DFT results

1. Ti2SrRaO6 (#123): DD-r²SCANH with spin-orbit coupling calculated Eg 3.54 eV